compound	case	functional	remark	d_min(H–Al), adsorbate H to surface Al [Å]	d_min(H–Ta), adsorbate H to surface Ta [Å]
atomic H adsorbed on Al-terminated Al3Ta(110) precovered with 17.2 F per nm²	1.4 nm² cell	rev-vdW-DF2	the surface itself rearranges; the layer rearranges into a lower form than its reference; the layer has a lower arrangement that the search missed; may include a further rebuilding of the surface; the layer is metastable	1.76	1.82